DFT results

subsurface F_i in PtSi(011) (Si termination), axis convention b < a < c, 10.1 F atoms per nm² (8 per cell), most weakly bound atom in the most stable site within the top 2.37 Å below the surface, other atoms of the layer left on the surface by rev-vdW-DF2 (remark: the layer reconstructs the surface, and other reconstructions may be lower; metastable, as a structure with a displaced host atom lies lower) => vibrational wavenumber of F in the frozen host (lowest of its three modes) 160 cm⁻¹, second lowest of the three F normal-mode frequencies in a rigid host 235 cm⁻¹, frequency ν of the stiffest of the three localized F modes with the host held fixed 457 cm⁻¹
amorphous 2:3:1 indium-gallium-zinc oxide, Ga atom (bonded to 4 O; 3.28 Å from the defect) at interstitial H (charge +1; as a hydroxyl; nearest metals Ga at 2.5 Å, In at 2.6 Å, Zn at 2.7 Å, In at 2.8 Å and Ga at 2.8 Å) by r2SCAN meta-GGA (remark: such values missed their lab check; a learned potential made the glass) => C_Q (e²qQ/h) of ⁷¹Ga -15.6 MHz, asymmetry parameter η of the electric field gradient tensor 0.82
RuTi [Pm-3m], Mn diffusing by the vacancy mechanism, substitutional on the Ti site, paired with V_Ti by r2SCAN meta-GGA => net atomic charge of Mn from Bader analysis, lowest-energy state 0.62 e, Mn magnetic moment in the lowest-energy configuration 3.81 μB, ground-state relaxation volume -7.3 Å3, nearest manganese-ruthenium separation in the lowest-energy state 2.65 angstrom, nearest manganese-titanium separation in the lowest-energy state 3.00 angstrom
amorphous In-Ga-Zn oxide (In:Ga:Zn = 2:1:3), Ga atom (bonded to 5 O; to 4 O without the defect; 2.48 Å from the defect) at interstitial H (charge -1; as a hydroxyl; nearest metals Zn at 2.4 Å, Ga at 2.5 Å, Ga at 2.5 Å, Ga at 2.6 Å and Zn at 3.3 Å) by r2SCAN meta-GGA (remark: such values missed their lab check; a learned potential made the glass; metals trap two of the electrons, and in HSE06 such forms are almost never as stable as charge +1; includes a lasting rearrangement of the glass) => C_Q (e²qQ/h) of ⁷¹Ga -15.3 MHz, asymmetry parameter η of the electric field gradient tensor 0.80
substitutional Pd at the Ni site 4.2 Å below the Al/Ni-terminated NiAl(110) surface by RPBE on rescaled rev-vdW-DF2 geometries (remark: the same calculation in rev-vdW-DF2 missed its lab check on pure metals) => substitution energy of Pd for Ni relative to solid Pd and ferromagnetic bulk Ni -0.20 eV
Al(CH3)2ClI* → Al(CH3)ClI* + CH3* on aluminum-terminated D0₂₃-phase ZrAl3(110) by optB88-vdW//rev-vdW-DF2 (remark: this method puts whole depositions too far uphill) => surface reaction energy ΔE, each adsorbate in its own cell -0.33 eV
fluorinated anatase TiO2(001) (4.7 nm⁻² terminal F) after O→F exchange of 3.1 O nm⁻², 2 F per O, reaction O(surface) + F2(g) → 2 F(surface) + 1/2 O2(g), periodic surface cell, 1.28 nm² in area by RPBE//r2SCAN+rVV10 (remark: not checked against measurements; a rebuilt layer, which a real surface needn't reach) => cumulative average reaction energy up to this coverage, starting from zero -3.85 eV
BP (F-43m) with S on 6.25% of the P sites (2.7×10²¹ cm⁻³), periodic array of neutral dopants, at the undoped r2SCAN lattice, no spin-orbit coupling by HSE06 on r2SCAN geometries (remark: not checked against measurements) => Fermi level position above the CBM (pristine host, same electron density, compensating jellium) 0.486 eV
O vacancy near the interface of an amorphous Al2O3 layer on a MoS2 monolayer, a-Al2O3 side, 1.5 Å from interface 1, site with 3 Al nearest neighbors by r2SCAN+rVV10 (remark: one site in one model; shallow levels aren't counted; includes a wider rearrangement of the stack; a lower structure may be missing) => energetically favoured defect charge q throughout the energy gap of single-layer MoS2 2 e
substrate-free film of 10 cation layers cut parallel to (11-20) from a wurtzite-type AlN crystal (P63mc), adsorbate density 4 H2O/27 Å² on each face by one-shot HSE06 on r2SCAN+rVV10 orbitals and geometries (remark: not checked against measurements) => energy relative to bulk wurtzite (P63mc) and isolated H2O at 0 K -382.0 meV per cation
Si0.5Ge0.5(100)-(2×1) with the dangling bond of every dimer atom saturated by one H, F atom (in F5W; bonded to W; one of 5 alike) of the adsorbed product of the step Si-H* + WF6 → Si-WF5* + HF, 0.82 nm⁻² coverage by r2SCAN ΔSCF on r2SCAN+rVV10 geometries (remark: not checked against measurements; one random arrangement of the alloy; the product may have lower forms; less sure, as electrons probably drifted into a level that the hole pulls down) => F 1s XPS chemical shift referenced to the F atom bonded to W in the free WF6 molecule -3.69 eV, F 1s BE shift due to final-state effects, referenced to F bound to W in WF6 vapor -2.45 eV
BeTe [F-43m], pure shear stress on the (111) plane in the [1-10] direction by r2SCAN meta-GGA => shear-induced dilatation at 1.4% shear strain 0.0 %, shear-induced dilatation at 3.5% shear strain 0.0 %, shear-induced dilatation at 7% shear strain 0.0 %, shear-induced dilatation at 10.5% shear strain 0.0 %, shear-induced dilatation at 14% shear strain 0.0 %, shear-induced dilatation at 17.5% shear strain -0.1 %